First-principles data

transition-state theory on rev-vdW-DF2//r2SCAN+rVV10 (no better than guessing on published processes) predicts that the initial uptake of bis(ethylbenzene)molybdenum with no inhibitor on clean C54 TiSi2(001) versus amorphous SiO2 with 4.1 OH groups per nm² (under 10 Pa of precursor) (remark: this method missed its lab check on sticking probabilities; first steps on ideal surfaces, not a film's selectivity; one patch of a glass that a learned potential made; the limits are for a further step that takes 1 s or no time; the slab has a lower form; this approach missed its lab check on selectivity; uptake on SiO2 is rough; uptake on TiSi2(001) may be too high) has a lower limit of log10 of the uptake rate on TiSi2(001) over that on SiO2 (150 °C) of 6.5, a lower limit of log10 of the uptake rate on TiSi2(001) over that on SiO2 (250 °C) of 6.4, a lower limit of log10 of the uptake rate on TiSi2(001) over that on SiO2 (350 °C) of 6.3, a upper limit of log10 of the uptake rate on TiSi2(001) over that on SiO2 (150 °C) of 8.9, a upper limit of log10 of the uptake rate on TiSi2(001) over that on SiO2 (250 °C) of 10.9 and a upper limit of log10 of the uptake rate on TiSi2(001) over that on SiO2 (350 °C) of 12.3.